Calculated properties

Task: estimate the r2SCAN+U+rVV10 result for Al2Ni4O7 [P-3m1].
Answer: magnetization M 0.00 μB/atom

Task: estimate the DFT (r2SCAN) result for W7Mg3N12 [R-3].
Answer: magnetization M 0.00 μB/atom

Q: What does DFT (r2SCAN) give for VWCu2 [F-43m] (remark: the magnetic order is undecided)?
A: The magnetization M is 0.00 μB/atom.

Q: What does DFT (r2SCAN) give for SrYPd2Bi3 [P21/m]?
A: The magnetization M is 0.00 μB/atom.